Relaxed structures from a DFT study of the reaction SiH2Cl2(g) → SiHCl2* + H* (dissociative adsorption; SiHCl2 goes to the Sb atom and H to the Si atom) at the two atoms of one dimer (bare Si and bare Sb) on clean Si(001)-2×1

They can include metastable forms and reference structures, such as a clean host or a free molecule. Learned potentials proposed many of the starting structures, and made any amorphous part.

A slab (Cl2H34SbSi112, net moment 1 μB), relaxed in r2SCAN+rVV10 with the first 64 atoms held:
149
Lattice="15.3748 0 0 0 15.3748 0 0 0 25" pbc="T T F"
H 1.922 0.789 6
H 5.766 0.789 6
H 9.609 0.789 6
H 13.453 0.789 6
H 1.922 3.055 6
H 5.766 3.055 6
H 9.609 3.055 6
H 13.453 3.055 6
H 1.922 4.633 6
H 5.766 4.633 6
H 9.609 4.633 6
H 13.453 4.633 6
H 1.922 6.899 6
H 5.766 6.899 6
H 9.609 6.899 6
H 13.453 6.899 6
H 1.922 8.476 6
H 5.766 8.476 6
H 9.609 8.476 6
H 13.453 8.476 6
H 1.922 10.742 6
H 5.766 10.742 6
H 9.609 10.742 6
H 13.453 10.742 6
H 1.922 12.32 6
H 5.766 12.32 6
H 9.609 12.32 6
H 13.453 12.32 6
H 1.922 14.586 6
H 5.766 14.586 6
H 9.609 14.586 6
H 13.453 14.586 6
Si 1.922 1.922 6.968
Si 5.766 1.922 6.968
Si 9.609 1.922 6.968
Si 13.453 1.922 6.968
Si 1.922 5.766 6.968
Si 5.766 5.766 6.968
Si 9.609 5.766 6.968
Si 13.453 5.766 6.968
Si 1.922 9.609 6.968
Si 5.766 9.609 6.968
Si 9.609 9.609 6.968
Si 13.453 9.609 6.968
Si 1.922 13.453 6.968
Si 5.766 13.453 6.968
Si 9.609 13.453 6.968
Si 13.453 13.453 6.968
Si 0 1.922 8.327
Si 3.844 1.922 8.327
Si 7.687 1.922 8.327
Si 11.531 1.922 8.327
Si 0 5.766 8.327
Si 3.844 5.766 8.327
Si 7.687 5.766 8.327
Si 11.531 5.766 8.327
Si 0 9.609 8.327
Si 3.844 9.609 8.327
Si 7.687 9.609 8.327
Si 11.531 9.609 8.327
Si 0 13.453 8.327
Si 3.844 13.453 8.327
Si 7.687 13.453 8.327
Si 11.531 13.453 8.327
Si 3.909 0 9.683
Si 11.588 0 9.692
Si 15.355 0.001 9.692
Si 3.868 3.842 9.685
Si 7.637 3.844 9.691
Si 11.544 3.843 9.691
Si 15.319 3.841 9.677
Si 3.903 7.688 9.68
Si 7.654 7.686 9.674
Si 11.581 7.687 9.68
Si 15.358 7.687 9.684
Si 3.861 11.532 9.682
Si 7.626 11.533 9.681
Si 11.547 11.531 9.682
Si 15.321 11.536 9.674
Si 7.678 15.372 9.691
Si 1.955 0.002 10.943
Si 1.897 3.839 10.937
Si 1.951 7.687 10.942
Si 9.616 7.665 10.925
Si 1.894 11.534 10.94
Si 9.581 11.531 10.945
Si 9.639 0.005 10.968
Si 9.587 3.831 10.97
Si 5.796 0.006 11.142
Si 5.744 3.838 11.143
Si 13.435 3.824 11.129
Si 5.785 7.684 11.14
Si 13.472 7.683 11.13
Si 5.737 11.539 11.138
Si 13.435 11.556 11.121
Si 13.477 0.011 11.153
Si 9.549 9.585 12.223
Si 1.924 1.923 12.274
Si 9.617 1.915 12.313
Si 1.932 5.76 12.261
Si 9.572 5.771 12.267
Si 1.923 9.612 12.266
Si 9.602 13.443 12.288
Si 1.924 13.453 12.269
Si 5.78 5.761 12.546
Si 13.493 5.752 12.523
Si 5.76 9.617 12.537
Si 13.505 9.627 12.503
Si 5.784 1.92 12.558
Si 13.439 1.928 12.576
Si 5.767 13.459 12.551
Si 13.455 13.459 12.558
Si 11.43 9.731 13.635
Si 11.434 5.59 13.686
Si 3.749 1.817 13.801
Si 11.407 1.864 13.827
Si 0.105 2.038 13.807
Si 7.794 2.057 13.841
Si 0.126 5.647 13.799
Si 7.807 5.65 13.805
Si 3.747 5.87 13.793
Si 3.738 9.51 13.801
Si 0.118 9.728 13.813
Si 7.795 9.706 13.782
Si 0.111 13.351 13.805
Si 7.79 13.371 13.816
Si 3.741 13.562 13.806
Si 11.435 13.612 13.827
Si 0.994 0.009 14.535
Si 2.865 3.843 14.539
Si 0.99 7.686 14.532
Si 2.851 11.537 14.542
Si 10.466 11.647 14.546
Si 8.673 0.028 14.551
Si 10.63 3.787 14.909
Si 8.139 7.687 14.947
Sb 10.788 7.693 15.065
Si 3.217 0.005 15.257
Si 10.899 0.035 15.254
Si 0.639 3.845 15.274
Si 8.264 3.865 15.329
Si 3.216 7.686 15.251
Si 0.626 11.541 15.277
Si 8.254 11.528 15.26
H 7.728 7.706 16.382
Cl 13.798 6.929 17.124
Si 12.047 7.971 17.287
Cl 12.434 9.962 17.517
H 11.313 7.481 18.468

A slab (Cl2H34SbSi112, net moment 1 μB), relaxed in r2SCAN+rVV10 with the first 64 atoms held:
149
Lattice="15.3748 0 0 0 15.3748 0 0 0 25" pbc="T T F"
H 1.922 0.789 6
H 5.766 0.789 6
H 9.609 0.789 6
H 13.453 0.789 6
H 1.922 3.055 6
H 5.766 3.055 6
H 9.609 3.055 6
H 13.453 3.055 6
H 1.922 4.633 6
H 5.766 4.633 6
H 9.609 4.633 6
H 13.453 4.633 6
H 1.922 6.899 6
H 5.766 6.899 6
H 9.609 6.899 6
H 13.453 6.899 6
H 1.922 8.476 6
H 5.766 8.476 6
H 9.609 8.476 6
H 13.453 8.476 6
H 1.922 10.742 6
H 5.766 10.742 6
H 9.609 10.742 6
H 13.453 10.742 6
H 1.922 12.32 6
H 5.766 12.32 6
H 9.609 12.32 6
H 13.453 12.32 6
H 1.922 14.586 6
H 5.766 14.586 6
H 9.609 14.586 6
H 13.453 14.586 6
Si 1.922 1.922 6.968
Si 5.766 1.922 6.968
Si 9.609 1.922 6.968
Si 13.453 1.922 6.968
Si 1.922 5.766 6.968
Si 5.766 5.766 6.968
Si 9.609 5.766 6.968
Si 13.453 5.766 6.968
Si 1.922 9.609 6.968
Si 5.766 9.609 6.968
Si 9.609 9.609 6.968
Si 13.453 9.609 6.968
Si 1.922 13.453 6.968
Si 5.766 13.453 6.968
Si 9.609 13.453 6.968
Si 13.453 13.453 6.968
Si 0 1.922 8.327
Si 3.844 1.922 8.327
Si 7.687 1.922 8.327
Si 11.531 1.922 8.327
Si 0 5.766 8.327
Si 3.844 5.766 8.327
Si 7.687 5.766 8.327
Si 11.531 5.766 8.327
Si 0 9.609 8.327
Si 3.844 9.609 8.327
Si 7.687 9.609 8.327
Si 11.531 9.609 8.327
Si 0 13.453 8.327
Si 3.844 13.453 8.327
Si 7.687 13.453 8.327
Si 11.531 13.453 8.327
Si 3.91 0 9.683
Si 7.679 0.002 9.691
Si 11.588 -0.001 9.692
Si 15.356 -0.001 9.691
Si 3.862 3.843 9.683
Si 7.627 3.843 9.682
Si 11.548 3.844 9.683
Si 15.322 3.839 9.674
Si 3.902 7.686 9.681
Si 7.653 7.688 9.673
Si 11.581 7.688 9.68
Si 15.358 7.688 9.684
Si 3.867 11.532 9.685
Si 7.636 11.531 9.69
Si 11.544 11.532 9.69
Si 15.319 11.534 9.677
Si 1.894 3.842 10.941
Si 9.582 3.845 10.946
Si 1.949 7.688 10.944
Si 9.616 7.709 10.925
Si 1.897 11.535 10.937
Si 1.955 15.372 10.943
Si 9.586 11.545 10.968
Si 9.639 15.372 10.968
Si 5.738 3.836 11.139
Si 13.436 3.818 11.121
Si 5.785 7.689 11.141
Si 13.472 7.692 11.131
Si 5.743 11.536 11.143
Si 13.435 11.55 11.129
Si 5.797 15.369 11.142
Si 13.478 15.363 11.151
Si 9.552 5.79 12.226
Si 1.925 1.922 12.268
Si 9.605 1.933 12.288
Si 1.922 5.764 12.269
Si 1.93 9.615 12.263
Si 9.571 9.605 12.263
Si 1.926 13.451 12.274
Si 9.62 13.461 12.312
Si 13.508 5.748 12.505
Si 5.761 5.757 12.54
Si 5.778 9.613 12.545
Si 13.492 9.622 12.523
Si 5.77 1.916 12.551
Si 13.457 1.914 12.556
Si 13.44 13.447 12.575
Si 5.782 13.455 12.558
Si 11.433 5.645 13.637
Si 11.431 9.779 13.682
Si 3.742 1.812 13.804
Si 11.439 1.762 13.825
Si 0.112 2.021 13.804
Si 7.792 2.004 13.816
Si 0.118 5.643 13.819
Si 7.798 5.668 13.784
Si 3.738 5.867 13.801
Si 3.747 9.507 13.794
Si 0.124 9.724 13.801
Si 7.806 9.721 13.802
Si 0.106 13.335 13.806
Si 7.795 13.32 13.839
Si 11.41 13.511 13.826
Si 3.749 13.557 13.803
Si 10.473 3.727 14.544
Si 2.855 3.838 14.539
Si 0.987 7.686 14.538
Si 2.863 11.533 14.541
Si 8.676 15.346 14.55
Si 0.995 15.363 14.535
Si 10.63 11.586 14.901
Si 8.14 7.687 14.95
Sb 10.79 7.682 15.068
Si 0.631 3.827 15.277
Si 8.262 3.846 15.259
Si 3.215 7.69 15.252
Si 0.637 11.529 15.273
Si 8.265 11.509 15.322
Si 10.901 15.34 15.252
Si 3.217 15.371 15.259
H 7.727 7.671 16.384
Cl 13.646 8.859 17.128
Cl 12.901 5.605 17.321
Si 12.131 7.495 17.254
H 11.349 7.749 18.476

A slab (Cl2H34SbSi112, net moment 1 μB), relaxed in r2SCAN+rVV10 with the first 64 atoms held:
149
Lattice="15.3748 0 0 0 15.3748 0 0 0 25" pbc="T T F"
H 1.922 0.789 6
H 5.766 0.789 6
H 9.609 0.789 6
H 13.453 0.789 6
H 1.922 3.055 6
H 5.766 3.055 6
H 9.609 3.055 6
H 13.453 3.055 6
H 1.922 4.633 6
H 5.766 4.633 6
H 9.609 4.633 6
H 13.453 4.633 6
H 1.922 6.899 6
H 5.766 6.899 6
H 9.609 6.899 6
H 13.453 6.899 6
H 1.922 8.476 6
H 5.766 8.476 6
H 9.609 8.476 6
H 13.453 8.476 6
H 1.922 10.742 6
H 5.766 10.742 6
H 9.609 10.742 6
H 13.453 10.742 6
H 1.922 12.32 6
H 5.766 12.32 6
H 9.609 12.32 6
H 13.453 12.32 6
H 1.922 14.586 6
H 5.766 14.586 6
H 9.609 14.586 6
H 13.453 14.586 6
Si 1.922 1.922 6.968
Si 5.766 1.922 6.968
Si 9.609 1.922 6.968
Si 13.453 1.922 6.968
Si 1.922 5.766 6.968
Si 5.766 5.766 6.968
Si 9.609 5.766 6.968
Si 13.453 5.766 6.968
Si 1.922 9.609 6.968
Si 5.766 9.609 6.968
Si 9.609 9.609 6.968
Si 13.453 9.609 6.968
Si 1.922 13.453 6.968
Si 5.766 13.453 6.968
Si 9.609 13.453 6.968
Si 13.453 13.453 6.968
Si 0 1.922 8.327
Si 3.844 1.922 8.327
Si 7.687 1.922 8.327
Si 11.531 1.922 8.327
Si 0 5.766 8.327
Si 3.844 5.766 8.327
Si 7.687 5.766 8.327
Si 11.531 5.766 8.327
Si 0 9.609 8.327
Si 3.844 9.609 8.327
Si 7.687 9.609 8.327
Si 11.531 9.609 8.327
Si 0 13.453 8.327
Si 3.844 13.453 8.327
Si 7.687 13.453 8.327
Si 11.531 13.453 8.327
Si 3.906 0 9.682
Si 7.675 -0.001 9.688
Si 11.585 0 9.694
Si 15.356 0 9.692
Si 3.865 3.842 9.682
Si 7.637 3.844 9.689
Si 11.547 3.843 9.689
Si 15.323 3.84 9.678
Si 3.901 7.688 9.678
Si 7.653 7.688 9.672
Si 11.582 7.687 9.68
Si 15.36 7.687 9.684
Si 3.863 11.532 9.681
Si 7.632 11.531 9.686
Si 11.546 11.531 9.686
Si 15.322 11.535 9.676
Si 1.953 0.002 10.946
Si 1.899 3.84 10.942
Si 1.95 7.687 10.944
Si 9.617 7.684 10.924
Si 1.898 11.537 10.94
Si 9.634 0 10.968
Si 9.591 3.839 10.968
Si 9.586 11.533 10.957
Si 5.793 0 11.137
Si 5.741 3.837 11.137
Si 13.436 3.821 11.128
Si 5.784 7.687 11.136
Si 13.473 7.685 11.132
Si 5.739 11.538 11.135
Si 13.435 11.553 11.125
Si 13.477 0.003 11.153
Si 9.562 9.591 12.242
Si 1.926 1.924 12.275
Si 9.609 1.919 12.303
Si 1.932 5.763 12.266
Si 9.572 5.784 12.254
Si 1.929 9.615 12.261
Si 9.601 13.448 12.295
Si 1.923 13.454 12.271
Si 5.77 1.916 12.548
Si 13.51 5.748 12.518
Si 5.769 5.761 12.536
Si 5.763 9.616 12.535
Si 13.508 9.623 12.513
Si 5.764 13.456 12.547
Si 13.452 1.923 12.571
Si 13.453 13.454 12.563
Si 11.445 5.62 13.672
Si 11.439 9.733 13.665
Si 3.748 1.813 13.803
Si 11.419 1.805 13.822
Si 0.114 2.033 13.811
Si 7.783 2.025 13.817
Si 0.132 5.644 13.813
Si 7.797 5.67 13.785
Si 3.748 5.869 13.794
Si 3.742 9.51 13.794
Si 0.129 9.725 13.807
Si 7.794 9.705 13.782
Si 0.112 13.346 13.808
Si 7.78 13.356 13.811
Si 3.741 13.562 13.803
Si 11.425 13.589 13.823
Si 0.998 0.001 14.537
Si 2.876 3.841 14.544
Si 0.999 7.686 14.525
Si 2.858 11.536 14.536
Si 8.65 0.003 14.555
Si 10.467 11.631 14.574
Si 10.507 3.756 14.665
Si 8.131 7.689 14.947
Sb 10.773 7.684 15.085
Si 3.222 7.689 15.248
Si 3.222 0.001 15.262
Si 10.875 0.005 15.264
Si 0.651 3.838 15.281
Si 8.241 3.858 15.279
Si 0.634 11.534 15.274
Si 8.242 11.522 15.267
H 7.707 7.692 16.378
Cl 13.85 8.143 17.133
Si 11.836 7.927 17.406
H 11.595 6.768 18.285
Cl 11.055 9.606 18.251

A slab (Cl2H34SbSi112, net moment 1 μB), relaxed in r2SCAN+rVV10 with the first 64 atoms held:
149
Lattice="15.3748 0 0 0 15.3748 0 0 0 25" pbc="T T F"
H 1.922 0.789 6
H 5.766 0.789 6
H 9.609 0.789 6
H 13.453 0.789 6
H 1.922 3.055 6
H 5.766 3.055 6
H 9.609 3.055 6
H 13.453 3.055 6
H 1.922 4.633 6
H 5.766 4.633 6
H 9.609 4.633 6
H 13.453 4.633 6
H 1.922 6.899 6
H 5.766 6.899 6
H 9.609 6.899 6
H 13.453 6.899 6
H 1.922 8.476 6
H 5.766 8.476 6
H 9.609 8.476 6
H 13.453 8.476 6
H 1.922 10.742 6
H 5.766 10.742 6
H 9.609 10.742 6
H 13.453 10.742 6
H 1.922 12.32 6
H 5.766 12.32 6
H 9.609 12.32 6
H 13.453 12.32 6
H 1.922 14.586 6
H 5.766 14.586 6
H 9.609 14.586 6
H 13.453 14.586 6
Si 1.922 1.922 6.968
Si 5.766 1.922 6.968
Si 9.609 1.922 6.968
Si 13.453 1.922 6.968
Si 1.922 5.766 6.968
Si 5.766 5.766 6.968
Si 9.609 5.766 6.968
Si 13.453 5.766 6.968
Si 1.922 9.609 6.968
Si 5.766 9.609 6.968
Si 9.609 9.609 6.968
Si 13.453 9.609 6.968
Si 1.922 13.453 6.968
Si 5.766 13.453 6.968
Si 9.609 13.453 6.968
Si 13.453 13.453 6.968
Si 0 1.922 8.327
Si 3.844 1.922 8.327
Si 7.687 1.922 8.327
Si 11.531 1.922 8.327
Si 0 5.766 8.327
Si 3.844 5.766 8.327
Si 7.687 5.766 8.327
Si 11.531 5.766 8.327
Si 0 9.609 8.327
Si 3.844 9.609 8.327
Si 7.687 9.609 8.327
Si 11.531 9.609 8.327
Si 0 13.453 8.327
Si 3.844 13.453 8.327
Si 7.687 13.453 8.327
Si 11.531 13.453 8.327
Si 3.905 0 9.682
Si 7.675 0 9.689
Si 11.586 0 9.693
Si 15.357 0 9.691
Si 3.864 3.842 9.681
Si 7.633 3.843 9.686
Si 11.547 3.844 9.687
Si 15.324 3.84 9.677
Si 3.9 7.687 9.679
Si 7.652 7.687 9.672
Si 11.583 7.687 9.679
Si 15.36 7.687 9.683
Si 3.864 11.532 9.683
Si 7.636 11.531 9.689
Si 11.546 11.531 9.688
Si 15.324 11.534 9.677
Si 1.953 0 10.947
Si 1.899 3.838 10.942
Si 1.949 7.686 10.946
Si 9.617 7.689 10.921
Si 1.898 11.533 10.943
Si 9.635 -0.001 10.967
Si 9.587 3.841 10.96
Si 9.589 11.535 10.966
Si 5.74 3.836 11.137
Si 13.436 3.823 11.125
Si 5.784 7.687 11.137
Si 13.474 7.687 11.13
Si 5.741 11.538 11.138
Si 13.436 11.553 11.125
Si 5.793 15.373 11.139
Si 13.478 -0.001 11.15
Si 9.565 5.785 12.244
Si 9.568 9.589 12.249
Si 1.925 1.922 12.275
Si 9.604 1.924 12.296
Si 1.931 5.76 12.263
Si 1.93 9.611 12.267
Si 1.923 13.452 12.273
Si 9.609 13.454 12.302
Si 5.766 1.916 12.548
Si 5.764 5.758 12.537
Si 13.511 5.751 12.514
Si 5.765 9.615 12.537
Si 13.511 9.625 12.513
Si 13.455 1.922 12.562
Si 5.766 13.457 12.551
Si 13.453 13.454 12.564
Si 11.442 5.642 13.664
Si 11.446 9.744 13.666
Si 3.744 1.814 13.806
Si 11.429 1.789 13.82
Si 0.112 2.029 13.809
Si 7.783 2.017 13.814
Si 0.132 5.647 13.807
Si 7.796 5.672 13.783
Si 3.743 5.865 13.796
Si 3.744 9.508 13.798
Si 0.128 9.727 13.813
Si 7.796 9.703 13.784
Si 0.111 13.345 13.807
Si 7.784 13.355 13.817
Si 3.741 13.561 13.804
Si 11.426 13.579 13.82
Si 0.993 0 14.539
Si 2.861 3.839 14.536
Si 0.995 7.686 14.532
Si 2.865 11.535 14.544
Si 10.477 3.748 14.581
Si 10.5 11.622 14.624
Si 8.658 15.373 14.56
Si 8.131 7.687 14.95
Sb 10.773 7.689 15.088
Si 3.22 7.686 15.249
Si 3.216 0 15.262
Si 10.886 -0.001 15.268
Si 0.638 3.838 15.276
Si 8.25 3.854 15.266
Si 0.638 11.538 15.276
Si 8.252 11.517 15.27
H 7.708 7.684 16.381
Cl 13.674 6.584 17.105
Si 11.893 7.545 17.393
H 12.152 8.876 17.972
Cl 10.699 6.47 18.64
